a calculation of effective masses (r²SCAN on HSE06's structure, without spin-orbit coupling) run on Hf2ON2 (P1) finished: density-of-states mass of the electrons = 0.67 mₑ, density-of-states mass of the holes = 2.97 mₑ, mean hole mass = 1.93 mₑ, electrons' least distance to the next band, among the states near their edge = 0.65 eV, electron mass in the lightest direction = 0.62 mₑ, electron mass in the heaviest direction = 0.79 mₑ
r²SCAN run on GeSi2O6 (P212121) finished: density-of-states mass of the electrons = 0.63 mₑ, density-of-states mass of the holes = 8.73 mₑ, electrons' least distance to the next band, among the states near their edge = 0.00 eV, electron mass in the lightest direction = 0.56 mₑ, electron mass in the heaviest direction = 0.82 mₑ, distance from the electrons' edge to the other spin's = 0.00 eV
r²SCAN+rVV10, without spin-orbit coupling, at 300 K run on GeSiAs2 (R3m) finished: density-of-states mass of the electrons = 0.70 mₑ, density-of-states mass of the holes = 0.41 mₑ
r²SCAN+rVV10 run on BeGa2S4 (I-4) finished: density-of-states mass of the electrons = 1.28 mₑ, density-of-states mass of the holes = 2.51 mₑ, electrons' least distance to the next band, among the states near their edge = 0.01 eV, electron mass in the lightest direction = 0.55 mₑ, electron mass in the heaviest direction = 1.55 mₑ, distance from the electrons' edge to the other spin's = 0.00 eV
r²SCAN run on Ca3Be3Te2O12 (Ia-3d) finished: density-of-states mass of the electrons = 0.72 mₑ, density-of-states mass of the holes = 5.71 mₑ, electrons' least distance to the next band, among the states near their edge = 0.33 eV, electron mass in the lightest direction = 0.77 mₑ, electron mass in the heaviest direction = 0.77 mₑ, distance from the electrons' edge to the other spin's = 0.00 eV
r²SCAN, without spin-orbit coupling, at 300 K run on Y3InN4 (I4/mmm) finished: density-of-states mass of the electrons = 0.55 mₑ, density-of-states mass of the holes = 1.51 mₑ
r²SCAN+D4, without spin-orbit coupling, at 300 K run on Ge2SeS (P21/m) finished: density-of-states mass of the electrons = 2.16 mₑ, density-of-states mass of the holes = 1.19 mₑ
r²SCAN run on YCrS3 (Pnma) finished: density-of-states mass of the electrons = 0.86 mₑ, density-of-states mass of the holes = 3.48 mₑ, electrons' least distance to the next band, among the states near their edge = 0.00 eV, electron mass in the lightest direction = 0.66 mₑ, electron mass in the heaviest direction = 4.68 mₑ, distance from the electrons' edge to the other spin's = 0.87 eV